First-principles data

Hf₂N₄Sc₃(0 0 1) slab in C2/m, #12, 6.7 Å thin film
functional: GGA-PBEsol
density of electronic states g(E) within roughly 0.2 eV on either side of the Fermi level: 0.717 states/eV per atom